Relaxed structures from a DFT study of a free-standing (111) film of 6 cation layers cut from monoclinic (P21/c) HfO2; bare, doped with 2 Gd for Hf and 1 O vacancy per 49 Å² cell

They can include metastable forms, forms that only their symmetry keeps from distorting, and reference structures, such as a clean host or a free molecule. Many lattices were held, and may come from another functional. Learned potentials proposed many of the starting structures, and made any amorphous part.

A film (2 Gd, 22 Hf and 47 O atoms), relaxed in r2SCAN+rVV10:
71
Lattice="7.2621 0 0 -3.1046 6.6914 0 0 0 30.3" pbc="T T F"
O -1.116 6.078 7.017
O 1.774 5.387 7.281
O -0.304 1.223 7.353
O 3.484 2.067 7.54
Hf 5.2 0.664 8.03
Hf 1.643 1.079 7.965
Hf -0.099 4.857 8.211
Hf 3.195 4.094 8.29
O 1.289 3.216 8.621
O 5.245 4.116 8.671
O 0.183 6.636 9.14
O 3.098 5.934 9.286
O 5.493 1.639 9.791
O 1.121 0.97 9.995
O 3.277 3.386 10.216
O -0.116 4.401 10.405
Hf 5.284 3.421 10.725
Hf 1.376 2.936 10.845
Hf 6.521 0.246 11.01
Hf -0.448 6.473 11.131
O -2.34 5.492 11.453
O 1.528 6.542 11.654
O -0.436 2.224 11.845
O 2.37 1.524 12.114
O 1.863 3.973 12.548
O 4.68 3.247 12.789
O -0.385 5.588 13.066
O 3.488 6.67 13.232
Hf 1.591 5.694 13.599
Hf -2.292 5.204 13.669
Hf 2.831 2.553 13.823
Hf 6.214 2.051 13.884
O 4.322 1.088 14.259
O 0.921 2.179 14.439
O 3.123 4.501 14.684
O -1.344 3.771 14.936
O -1.834 6.253 15.364
O 0.989 5.542 15.641
O 6.279 1.193 15.852
O 2.894 2.26 16.035
Hf 0.982 1.313 16.392
Hf 4.396 0.801 16.483
Hf -0.863 4.809 16.618
Hf 2.521 4.335 16.746
O 0.627 3.379 17.077
O 4.505 4.439 17.276
O 2.533 0.101 17.449
O 2.245 6.064 17.785
O 4.758 1.794 18.226
O 0.394 1.13 18.424
O 2.59 3.468 18.695
O -0.791 4.566 18.871
Hf 4.575 3.565 19.224
Hf 0.7 3.08 19.39
Hf -1.158 6.654 19.392
Hf 5.728 0.416 19.527
O 4.308 5.693 19.957
O 6.095 2.368 20.227
O 0.712 6.638 20.165
O 1.637 1.533 20.639
O 1.048 4.012 21.098
O 3.937 3.457 21.21
O 5.917 0.195 21.694
Hf 4.022 5.285 22.044
Gd 5.736 2.358 22.45
Hf 2.111 2.623 22.375
Gd 0.745 5.882 22.375
O -1.384 5.04 22.616
O 3.663 1.413 22.988
O 2.551 4.558 23.199
O 0.467 2.157 23.283

A film (2 Gd, 22 Hf and 47 O atoms), relaxed in r2SCAN+rVV10:
71
Lattice="7.2621 0 0 -3.1046 6.6914 0 0 0 30.5" pbc="T T F"
O -1.188 6.035 7.024
O 1.709 5.348 7.285
O -0.37 1.196 7.354
O 3.416 2.028 7.545
Hf 5.138 0.625 8.032
Hf 1.576 1.04 7.968
Hf -0.166 4.815 8.214
Hf 3.131 4.058 8.295
O 1.227 3.179 8.628
O 5.183 4.064 8.674
O 0.121 6.592 9.14
O 3.053 5.905 9.276
O 5.417 1.591 9.802
O 1.058 0.931 9.999
O 3.209 3.375 10.228
O -0.185 4.357 10.416
Hf 5.22 3.373 10.727
Hf 1.313 2.893 10.852
Hf 6.456 0.2 11.017
Hf -0.51 6.435 11.13
O -2.399 5.45 11.455
O 1.473 6.465 11.647
O -0.495 2.167 11.855
O 2.356 1.502 12.085
O 1.752 3.903 12.587
O 4.62 3.198 12.791
O -0.46 5.63 13.09
O 3.418 6.607 13.249
Hf 1.528 5.644 13.605
Hf -2.348 5.142 13.657
Hf 2.78 2.481 13.828
Hf 6.164 1.998 13.912
O 4.29 1.046 14.29
O 0.899 2.008 14.431
O 3.078 4.414 14.678
O -1.296 3.762 14.869
O -2.03 6.122 15.431
O 0.946 5.498 15.63
O 6.209 1.309 15.951
O 2.837 2.182 16.071
Hf 0.965 1.202 16.392
Hf 4.347 0.734 16.55
Hf -0.913 4.739 16.627
Hf 2.517 4.29 16.724
O 0.662 3.326 17.06
O 4.496 4.177 17.283
O -0.604 6.647 17.415
O 2.355 6.059 17.639
O 0.455 1.159 18.463
O 4.43 1.607 18.509
O 2.523 3.687 18.827
O -0.821 4.371 18.818
Hf 0.672 3.009 19.207
Hf 4.543 3.47 19.292
Gd 5.892 0.229 19.605
Gd -0.951 6.586 19.66
O 4.425 5.464 20.189
O -1.032 2.433 20.481
O 1.005 5.848 20.499
O 1.714 1.928 20.669
O 3.987 3.234 21.345
O 6.025 0.095 22.174
Hf 4.291 5.123 22.239
O -1.092 6.072 22.166
Hf 0.944 5.96 22.435
Hf 5.751 2.228 22.491
Hf 2.249 2.389 22.482
O 2.202 4.4 22.895
O 3.875 1.22 23.092
O 0.384 2.227 23.12
O 5.216 3.872 23.476

A film (2 Gd, 22 Hf and 47 O atoms), relaxed in r2SCAN+rVV10:
71
Lattice="7.2621 0 0 -3.1046 6.6914 0 0 0 30.2" pbc="T T F"
O -1.205 6.079 6.995
O -0.384 1.249 7.325
O 1.695 5.395 7.254
O 3.401 2.073 7.518
Hf 1.561 1.086 7.938
Hf 5.125 0.672 8.002
Hf -0.18 4.859 8.183
Hf 3.118 4.106 8.265
O 1.215 3.226 8.599
O 5.172 4.104 8.643
O 0.11 6.635 9.109
O 3.05 5.956 9.238
O 5.397 1.632 9.777
O 1.047 0.977 9.968
O 3.195 3.436 10.201
O -0.199 4.399 10.388
Hf 5.208 3.416 10.697
Hf 1.301 2.937 10.821
Hf 6.446 0.241 10.987
Hf -0.52 6.479 11.099
O -2.406 5.495 11.426
O 1.466 6.49 11.611
O -0.504 2.205 11.824
O 2.367 1.554 12.039
O 1.722 3.935 12.569
O 4.614 3.243 12.762
O -0.474 5.707 13.071
O 3.406 6.643 13.221
Hf -2.353 5.182 13.628
Hf 1.519 5.683 13.574
Hf 2.772 2.513 13.797
Hf 6.161 2.04 13.884
O 4.291 1.089 14.26
O 0.899 2.011 14.394
O 3.074 4.441 14.643
O -1.263 3.817 14.816
O -2.077 6.135 15.431
O 0.949 5.545 15.602
O 6.198 1.387 15.932
O 2.83 2.207 16.041
Hf 0.958 1.232 16.366
Hf 4.346 0.768 16.521
Hf -0.911 4.771 16.597
Hf 2.536 4.323 16.688
O 0.682 3.372 17.022
O 4.516 4.121 17.236
O -0.603 6.675 17.379
O 2.406 6.106 17.578
O 0.457 1.2 18.427
O 4.382 1.582 18.54
O 2.546 3.766 18.795
O -0.828 4.415 18.775
Hf 0.682 3.073 19.161
Hf 4.554 3.476 19.259
Gd 5.919 0.234 19.567
Gd -0.893 6.659 19.645
O 4.498 5.464 20.209
O -1.022 2.457 20.416
O 1.02 5.802 20.499
O 1.702 2.011 20.577
O 3.968 3.178 21.339
O 6.057 0.127 22.045
Hf 4.16 5.054 22.18
O -0.92 6.665 22.167
Hf 2.271 2.129 22.429
Hf 5.853 2.294 22.438
Hf 1.041 6.045 22.445
O 2.275 4.409 22.887
O 0.437 2.187 23.142
O 4.126 1.32 23.205
O -1.656 4.157 23.161

A film (2 Gd, 22 Hf and 47 O atoms), relaxed in r2SCAN+rVV10:
71
Lattice="7.2621 0 0 -3.1046 6.6914 0 0 0 30.6" pbc="T T F"
O -1.164 6.084 7.017
O 1.729 5.396 7.282
O -0.35 1.239 7.352
O 3.437 2.076 7.542
Hf 5.157 0.673 8.031
Hf 1.597 1.088 7.963
Hf -0.146 4.863 8.209
Hf 3.15 4.106 8.292
O 1.245 3.226 8.622
O 5.201 4.119 8.671
O 0.14 6.641 9.137
O 3.064 5.949 9.28
O 5.443 1.644 9.797
O 1.076 0.977 9.993
O 3.229 3.412 10.222
O -0.165 4.406 10.409
Hf 5.239 3.424 10.727
Hf 1.329 2.94 10.841
Hf 6.478 0.252 11.015
Hf -0.491 6.48 11.127
O -2.381 5.5 11.455
O 1.49 6.53 11.647
O -0.475 2.222 11.852
O 2.356 1.543 12.088
O 1.785 3.96 12.565
O 4.641 3.249 12.788
O -0.432 5.646 13.077
O 3.44 6.664 13.243
Hf 1.552 5.694 13.596
Hf -2.326 5.198 13.664
Hf 2.788 2.542 13.814
Hf 6.184 2.054 13.907
O 4.29 1.1 14.277
O 0.904 2.101 14.44
O 3.092 4.475 14.667
O -1.318 3.8 14.9
O -1.941 6.219 15.399
O 0.976 5.555 15.63
O 6.228 1.259 15.91
O 2.849 2.252 16.061
Hf 0.961 1.273 16.413
Hf 4.33 0.795 16.49
Hf -0.918 4.81 16.646
Hf 2.503 4.318 16.715
O 0.613 3.38 17.039
O 4.482 4.325 17.244
O 2.535 0.051 17.44
O 2.261 6.085 17.727
O 4.651 1.723 18.376
O 0.357 1.066 18.459
O 2.61 3.643 18.723
O -0.973 4.499 18.911
Hf 4.495 3.525 19.292
Hf 5.889 0.346 19.403
Gd 0.642 3.096 19.356
Gd -1.05 6.612 19.679
O 4.144 5.673 20.215
O 1.15 6.261 20.448
O 6.081 2.144 20.518
O 1.851 1.848 20.777
O 4.052 3.342 21.346
O -1.03 5.822 22.033
Hf 4.248 5.192 22.309
Hf 0.967 6.075 22.393
Hf 2.248 2.487 22.532
O 6.066 0.164 22.611
Hf 5.694 2.253 22.561
O 2.148 4.485 22.734
O 3.782 1.257 23.142
O 0.352 2.42 23.087
O 5.002 3.867 23.583

A film (2 Gd, 22 Hf and 47 O atoms), relaxed in r2SCAN+rVV10:
71
Lattice="7.2621 0 0 -3.1046 6.6914 0 0 0 30.4" pbc="T T F"
O -1.244 6.069 6.988
O 1.686 5.387 7.236
O -0.396 1.324 7.318
O 3.378 2.073 7.496
Hf 1.55 1.09 7.923
Hf 5.118 0.686 7.975
Hf -0.182 4.849 8.148
Hf 3.102 4.106 8.257
O 1.231 3.231 8.601
O 5.179 4.039 8.612
O 3.162 5.993 9.126
O 0.114 6.606 9.076
O 5.246 1.565 9.784
O 1.126 1.02 9.965
O 3.173 3.536 10.254
O -0.171 4.394 10.356
Hf 5.232 3.431 10.635
Hf 1.3 2.932 10.84
Hf 6.479 0.199 10.926
Hf -0.454 6.46 11.089
O -2.311 5.525 11.343
O -0.521 2.176 11.605
O 1.559 6.233 11.557
O 2.389 1.543 12.102
O 4.648 3.381 12.729
O 1.429 3.69 12.889
O -0.397 5.683 13.052
O 3.498 6.62 13.125
Hf 1.592 5.697 13.618
Hf 3.039 2.62 13.719
Hf -2.25 5.311 13.73
Gd -0.887 2.151 13.808
O 4.355 1.085 14.138
O 3.161 4.557 14.652
O -1.389 3.895 14.997
O -1.784 6.39 15.402
O 0.962 5.452 15.635
O 2.475 2.303 15.735
O 6.472 1.243 15.834
Gd 4.358 0.887 16.498
Hf 0.943 1.275 16.696
Hf -0.908 4.857 16.709
Hf 2.455 4.357 16.753
O 0.539 3.378 17.187
O 4.451 4.364 17.267
O 2.435 0.078 17.659
O 2.28 6.019 17.864
O 4.886 1.839 18.382
O 2.54 3.375 18.649
O 0.34 1.129 18.652
O -0.879 4.547 18.968
Hf 4.506 3.564 19.284
Hf 0.641 3.126 19.434
Hf 5.773 0.403 19.582
Hf -1.223 6.607 19.735
O 4.177 5.627 20.025
O 0.782 6.647 20.22
O 6.081 2.4 20.477
O 1.685 1.717 20.65
O 1.024 4.131 21.12
O 3.871 3.395 21.276
O 5.884 0.13 21.818
O -1.175 5.911 21.772
Hf 4.159 5.17 22.215
Hf 0.88 5.948 22.156
Hf 1.996 2.676 22.404
Hf 5.55 2.263 22.473
O 3.689 1.276 22.896
O 0.229 2.141 23.086
O 2.294 4.651 23.158
O 5.17 3.954 23.412

A film (2 Gd, 22 Hf and 47 O atoms), relaxed in r2SCAN+rVV10:
71
Lattice="7.2621 0 0 -3.1046 6.6914 0 0 0 30.4" pbc="T T F"
O -1.32 6.094 6.987
O 1.615 5.421 7.213
O -0.467 1.359 7.291
O 3.307 2.099 7.479
Hf 5.046 0.711 7.939
Hf 1.474 1.12 7.909
Hf -0.251 4.871 8.146
Hf 3.042 4.144 8.234
O 1.168 3.264 8.59
O 5.117 4.056 8.594
O 3.094 6.041 9.101
O 0.059 6.635 9.059
O 5.186 1.591 9.762
O 1.042 1.035 9.949
O 3.115 3.612 10.214
O -0.259 4.415 10.355
Hf 5.161 3.42 10.62
Hf 1.265 2.959 10.835
Hf 6.378 0.241 10.908
Hf -0.525 6.517 11.058
O -2.411 5.548 11.338
O -0.568 2.18 11.633
O 1.463 6.284 11.55
O 2.507 1.637 11.953
O 4.573 3.362 12.72
O 1.416 3.774 12.808
O -0.53 5.796 13.052
O 3.343 6.59 13.145
Hf 4.838 5.213 13.474
Hf 1.472 5.694 13.596
Hf 2.785 2.461 13.841
Gd -0.95 2.172 13.88
O 4.267 1.043 14.271
O 1.145 1.432 14.386
O 3.1 4.501 14.665
O -1.361 4.275 14.973
O 1.015 5.536 15.719
O 6.15 1.59 16.03
O 2.976 2.324 16.128
Hf 4.411 0.828 16.543
Gd 0.968 1.264 16.59
Hf 2.64 4.35 16.776
Hf -0.705 4.686 16.815
O 0.76 3.387 17.241
O 4.602 4.456 17.34
O -0.558 6.598 17.545
O 2.484 6.159 17.73
O 4.721 1.741 18.402
O 0.472 1.119 18.781
O 2.633 3.626 18.806
O -0.752 4.443 19.038
Hf 4.605 3.525 19.333
Hf 0.809 3.069 19.512
Hf 5.89 0.373 19.576
Hf -1.106 6.557 19.744
O 4.308 5.591 20.049
O 0.925 6.446 20.191
O 6.133 2.306 20.465
O 1.956 1.691 20.656
O 4.001 3.369 21.324
O 1.012 3.987 21.279
O 5.989 0.061 21.813
O -1.059 5.921 21.778
Hf 4.301 5.134 22.247
Hf 1.009 5.876 22.165
Hf 5.69 2.201 22.492
Hf 2.128 2.6 22.461
O 3.846 1.22 22.925
O 0.369 1.98 23.107
O 2.444 4.592 23.186
O 5.365 3.915 23.413

A film (2 Gd, 22 Hf and 47 O atoms), relaxed in r2SCAN+rVV10:
71
Lattice="7.2621 0 0 -3.1046 6.6914 0 0 0 30.4" pbc="T T F"
O -1.264 6.13 6.979
O 1.654 5.457 7.228
O -0.438 1.35 7.289
O 3.359 2.129 7.506
Hf 1.501 1.15 7.899
Hf 5.08 0.743 7.982
Hf -0.216 4.916 8.15
Hf 3.078 4.173 8.244
O 1.194 3.289 8.574
O 5.138 4.131 8.615
O 0.091 6.676 9.087
O 3.062 6.029 9.171
O 5.323 1.662 9.783
O 0.994 1.035 9.898
O 3.148 3.579 10.227
O -0.231 4.433 10.347
Hf 5.184 3.48 10.656
Hf 1.268 2.979 10.789
Hf 6.469 0.264 10.944
Hf -0.488 6.501 11.089
O -2.362 5.552 11.413
O 1.522 6.423 11.604
O -0.53 2.226 11.772
O 2.315 1.589 11.91
O 1.423 3.91 12.681
O 4.677 3.355 12.754
O -0.443 5.879 13.12
O 6.618 0.052 13.189
Hf 1.569 5.706 13.618
Hf -2.28 5.288 13.706
Hf 6.095 2.096 13.775
Gd 2.824 2.558 13.771
O 4.439 1.086 14.208
O 3.151 4.625 14.698
O -1.198 3.84 14.833
O -1.847 6.275 15.474
O 6.575 1.429 15.656
O 0.973 5.455 15.675
O 2.559 2.236 15.996
Gd 4.44 0.874 16.548
Hf 0.971 1.207 16.707
Hf -0.855 4.784 16.689
Hf 2.517 4.336 16.774
O 0.609 3.362 17.226
O 4.551 4.114 17.201
O -0.614 6.669 17.666
O 2.586 6.095 17.755
O 4.791 1.723 18.511
O 0.425 1.128 18.672
O 2.584 3.57 18.767
O -0.832 4.475 18.989
Hf 4.576 3.52 19.307
Hf 0.727 3.098 19.466
Hf 5.874 0.352 19.616
Hf -1.112 6.551 19.751
O 4.294 5.598 20.045
O 0.909 6.439 20.204
O 6.177 2.311 20.494
O 1.86 1.682 20.623
O 1.02 4.008 21.232
O 3.982 3.354 21.305
O 5.974 0.051 21.833
O -1.074 5.897 21.8
Hf 4.281 5.114 22.246
Hf 0.987 5.86 22.179
Hf 2.101 2.593 22.424
Hf 5.674 2.192 22.496
O 3.814 1.213 22.904
O 0.35 1.997 23.109
O 2.416 4.571 23.18
O 5.326 3.897 23.421
